Simulation summary

[LDA] Ir₂In₅ (space group #15), (001) surface plane, 11.4 Å film: work function = 4.2 eV
[r2SCAN+D3(BJ)] MgOsO₄ (space group #65), (010) surface plane, 16.2 Å film: work function = 5.9 eV
[HSE06] SrPdAgAs₂ (space group #129), (100) surface plane, 8.8 Å film: work function = 4.1 eV
[r2SCAN] BaLa₂Zn₃ (space group #123), (110) surface plane, 5.3 Å film: work function = 2.8 eV
[r2SCAN] Sc₃Ga, (101̄0)-cut slab, about 11 Å thick: work function = 3.2 eV
[r2SCAN] NbRh, (001)-cut slab, about 11 Å thick: work function = 4.3 eV
[r2SCAN+D3(BJ)] TiRu₃Al₂ (space group #123), (110) surface plane, 8.5 Å film: work function = 4.6 eV
[PBEsol] TiV₃ (space group #129), (100) surface plane, 7.5 Å film: work function = 3.6 eV
[AM05] ScVSb, (001) film, about 13 Å thick (on the ordered crystal's own axes): work function = 3.4 eV
[r2SCAN+SOC] CaRhP (space group #109), (100) surface plane, 8.2 Å film: work function = 3.2 eV
[PBEsol] WV3Se8, neutral Se vacancy (site 3 of 4) in a sheet, 36-atom cell: work function = 5.4 eV
[HSE06] NaCrSe2 (space group R3m), (11-20) surface, 5.6 Å film (remark: doubtful): work function = 4.6 eV
[r2SCAN+D3(BJ)-ATM] Y₄N₃ (space group #166), (112̄0) surface plane, 3.5 Å film: work function = 2.9 eV
[r2SCAN+SOC] YZrN₂ (space group #166), (112̄0) surface plane, 13.2 Å film: work function = 2.3 eV
[PBEsol] Y4ZnAl, (101) film, about 10 Å thick, with Sc for the outermost Y: work function = 3.2 eV
[HSE06+D3(BJ)] NbSeTe (space group #160), two-dimensional crystal, 2 layers (remark: doubtful): work function = 5.5 eV
[r2SCAN] TaNbWMo (space group #216), (110) surface plane, 4.5 Å film: work function = 4.6 eV
[HISS] Ti₃Cu₂ (space group #139), (110) surface plane, 6.5 Å film: work function = 4.5 eV
[r2SCAN] OsGa₂ (space group #70), (001) surface plane, 4.3 Å film (remark: doubtful): work function = 4.7 eV
[MGGAC] MgAgCu2 (space group I-4m2), (100) surface, 9.6 Å film: work function = 4.0 eV
[r2SCAN] Ti₃FeIr₂ (space group #123), (110) surface plane, 4.1 Å film: work function = 4.2 eV
[SOGGA] YScCu (space group I4mm), (110) surface, 9.4 Å film: work function = 3.1 eV
[r2SCAN+SOC] TiTaNbRu₃ (space group #99), (110) surface plane, 8.6 Å film: work function = 4.7 eV
[r2SCAN+rVV10] La₃Ni₇Cu₂ (space group #12), (100) surface plane, 4.1 Å film: work function = 3.4 eV